Relaxed structures from a DFT study of a Ga dangling bond (backed by three N) near the interface of SiO2 on the polar faces of Al0.25Ga0.75N

They can include metastable forms and reference structures, such as a clean host or a free molecule. Learned potentials proposed many of the starting structures, and made any amorphous part.

A reaction's end (Al20Ga59H8N76O73Si33, net moment 1 μB), relaxed in HSE06:
269
Lattice="11.4786 0 0 -0.4415 11.4701 0 0.8757 -0.6175 24.9292" pbc="T T T"
N 2.258 8.844 0.439
N 8.451 7.189 0.491
N 4.575 11.063 0.581
N 9.354 4.164 0.672
N 6.197 4.897 0.734
N 3.252 5.72 0.702
N 0.116 6.45 0.689
N 5.382 7.934 0.676
N 0.987 3.396 0.838
N 10.709 9.566 0.833
N 7.733 10.322 0.836
N 1.83 0.415 0.864
N 10.324 1.143 0.926
N 7.174 1.908 0.862
N 4.085 2.699 0.951
Ga 7.983 5.413 1.241
Ga 1.877 7.035 1.249
Ga 10.249 7.716 1.222
Ga 4.049 9.299 1.204
Ga 6.744 0.088 1.339
Ga 3.695 0.85 1.303
Ga 11.107 4.702 1.321
Ga 7.171 8.515 1.3
Al 1.004 10.067 1.27
Ga 8.96 2.4 1.393
Ga 2.739 3.979 1.411
Al 4.974 6.176 1.361
Al 9.439 10.859 1.417
Al 0.544 1.66 1.451
Ga 5.86 3.175 1.49
N 7.978 5.452 3.226
N 1.919 7.015 3.233
N 10.219 7.722 3.195
N 7.102 8.486 3.243
N 4.052 9.228 3.202
N 1.047 9.985 3.186
N 6.716 0.093 3.287
N 3.671 0.857 3.276
N 0.574 1.649 3.313
N 8.915 2.412 3.333
N 2.753 4.003 3.342
N 11.114 4.694 3.264
N 4.952 6.221 3.259
N 9.388 10.797 3.29
N 5.852 3.211 3.4
Al 5.365 7.989 3.849
Ga 10.725 9.502 3.839
Ga 1.895 0.329 3.861
Ga 10.264 1.129 3.898
Ga 7.151 1.878 3.95
Ga 4.064 2.661 3.93
Ga 0.976 3.446 3.927
Ga 9.336 4.215 3.905
Al 6.262 4.98 3.906
Al 3.208 5.752 3.889
Ga 0.111 6.483 3.85
Ga 8.456 7.224 3.872
Al 2.329 8.759 3.858
Ga 7.601 10.277 3.889
Ga 4.516 11.02 3.9
N 1.874 0.337 5.81
N 10.249 1.118 5.83
N 9.379 4.219 5.849
N 6.258 4.974 5.8
N 3.172 5.755 5.787
N 0.124 6.452 5.818
N 8.455 7.244 5.82
N 5.348 8.023 5.758
N 2.341 8.737 5.779
N 10.707 9.511 5.787
N 7.553 10.309 5.842
N 7.124 1.842 5.883
N 4.049 2.653 5.87
N 0.936 3.453 5.856
N 4.53 11.005 5.866
Ga 0.544 1.632 6.425
Ga 8.914 2.404 6.427
Ga 2.721 3.967 6.446
Al 11.12 4.703 6.432
Al 1.866 6.98 6.391
Ga 10.237 7.732 6.421
Al 4.073 9.247 6.428
Ga 0.993 10.018 6.421
Ga 9.358 10.786 6.4
Al 6.699 0.088 6.453
Ga 3.639 0.845 6.452
Ga 5.83 3.19 6.472
Ga 8.012 5.463 6.491
Ga 4.941 6.246 6.492
Ga 7.108 8.506 6.465
N 6.684 0.106 8.346
N 8.903 2.391 8.344
N 11.114 4.673 8.315
N 1.864 6.956 8.277
N 4.099 9.215 8.341
N 9.347 10.777 8.332
N 3.603 0.885 8.417
N 0.564 1.588 8.364
N 5.794 3.225 8.428
N 2.749 3.927 8.384
N 7.959 5.436 8.44
N 10.198 7.747 8.361
N 7.063 8.478 8.426
N 0.987 10.069 8.393
N 4.984 6.239 8.481
Al 1.86 0.367 8.936
Ga 10.228 1.105 8.925
Al 4.051 2.685 8.931
Ga 0.076 6.472 8.926
Ga 2.311 8.719 8.92
Ga 7.138 1.906 8.997
Ga 0.966 3.398 8.995
Ga 9.345 4.17 8.989
Ga 10.659 9.521 8.976
Ga 7.574 10.28 8.964
Ga 4.496 11.015 8.982
Al 6.247 4.95 9.121
Ga 3.185 5.707 9.056
Ga 8.434 7.227 9.065
Al 5.355 7.997 9.125
N 10.222 1.117 10.828
N 4.025 2.692 10.791
N 11.565 6.493 10.827
N 1.862 0.371 10.877
N 7.196 1.905 10.936
N 0.928 3.313 10.94
N 9.359 4.106 10.907
N 2.266 8.683 10.861
N 7.598 10.293 10.879
N 3.127 5.731 11.018
N 8.441 7.226 11.005
N 10.672 9.56 10.967
N 4.452 10.994 10.978
N 6.25 4.925 11.083
N 5.285 8.065 11.099
Ga 3.661 0.924 11.279
Ga 0.998 10.029 11.265
Ga 6.705 0.118 11.499
Al 0.467 1.551 11.48
Al 8.956 2.366 11.519
Ga 11.129 4.685 11.453
Al 1.777 6.949 11.463
Ga 9.33 10.841 11.487
Ga 5.779 3.079 11.587
Ga 2.686 3.89 11.632
Ga 7.143 8.541 11.649
Ga 8.091 5.402 11.657
Ga 10.231 7.721 11.652
Al 3.888 9.289 11.676
Ga 4.908 6.218 11.775
O 11.696 0.966 13.098
O 5.248 2.16 13.114
O 9.299 2.159 13.211
H 2.713 3.764 13.162
O 11.331 5.123 13.218
H 10.395 7.885 13.178
O 2.985 9.466 13.217
O 6.888 -0.092 13.262
O 8.665 5.279 13.379
N 1.5 6.858 13.362
O 7.514 8.926 13.409
O 4.985 6.17 13.62
O 9.065 11.065 13.643
Si 10.296 1.102 13.893
H 0.764 7.362 13.853
H 1.928 6.18 13.999
Si 7.49 10.419 13.989
Si 10.046 5.229 14.187
Si 5.345 2.378 14.706
Si 3.176 9.283 14.826
O 6.462 3.554 14.921
Si 4.323 6.352 15.071
O 3.555 7.762 15.141
O 4.383 10.276 15.119
O 3.841 2.742 15.202
O 10.217 4 15.215
O 3.092 5.257 15.223
O 10.148 6.546 15.172
O 10.692 1.469 15.418
O 7.01 10.515 15.536
O 5.821 1.15 15.636
O 1.244 3.266 15.65
Si 2.779 3.771 15.827
O 1.877 9.546 15.788
Si 5.516 11.048 15.942
Si 11.158 2.944 15.966
O 7.91 5.539 16.035
Si 7.268 4.036 16.229
O 5.294 6.359 16.388
Si 9.066 6.666 16.361
O 8.712 8.251 16.578
O 10.941 9.698 16.707
O 8.302 2.934 16.797
Si 1.008 9.43 17.164
O 3.055 3.869 17.392
O 6.16 4.16 17.411
Si 9.504 9.4 17.421
O 5.172 10.692 17.467
O 10.786 3.02 17.55
O 8.597 10.714 17.735
Si 5.767 5.676 17.802
O 9.637 6.214 17.807
O 1.111 7.983 17.942
Si 9.256 2.927 18.117
O 1.509 10.58 18.212
O 7.081 6.254 18.603
Si 3.215 4.659 18.768
O 4.509 5.64 18.8
O 9.927 8.905 18.907
Si 5.513 -0.368 19.018
O 9.097 1.571 18.954
O 1.928 5.609 18.971
Si 8.608 5.764 18.98
Si 8.568 0.059 19.082
O 8.797 4.154 19.085
O 4.559 0.938 19.169
Si 1.467 7.121 19.294
O 7.005 0.084 19.389
Si 1.757 -0.335 19.734
O 3.429 3.468 19.818
O 4.565 9.783 19.839
O 2.137 1.222 19.926
O 2.702 7.884 19.996
Si 3.614 1.894 20.091
Si 10.05 9.836 20.235
O 11.274 10.873 20.169
O 9.055 6.474 20.349
O 11.702 6.903 20.334
O 8.757 10.771 20.368
Si 3.352 9.168 20.729
O 2.236 10.334 20.787
Si 10.312 7.133 21.121
O 10.185 8.725 21.376
O 4.309 1.931 21.541
O 5.751 -0.23 22.109
O 3.647 8.704 22.264
Si 5.21 1.179 22.621
O 10.16 6.486 22.634
O 5.335 4.219 23.21
O 1.559 7.312 23.225
O 6.144 8.642 23.156
O 11.465 4.262 23.284
O 2.734 4.716 23.325
O 10.16 1.925 23.374
O 6.401 1.956 23.4
O 8.754 4.118 23.368
O 7.393 6.271 23.389
O 1.51 0.882 23.502
O 4.66 6.624 23.532
O 8.719 8.343 23.544
Si 2.679 8.394 23.547
Ga 5.983 10.375 23.529
O 8.165 -0.554 23.576
O 10.298 10.364 23.642
O 4.088 0.659 23.748
Ga 6.992 3.735 23.719
Ga 1.166 5.575 23.665
Si 8.947 6.762 23.681
O 1.967 9.869 23.668
Si 10.177 3.469 23.786
Si 4.181 5.09 23.83
Si 6.134 7.241 23.829
Ga 11.242 0.607 23.876
Si 2.676 -0.052 24.037
Si 8.825 9.864 24
H 1.888 2.755 24.744
H 11.532 9.049 24.743
H 8.007 1.262 24.767
H 5.061 2.12 24.869
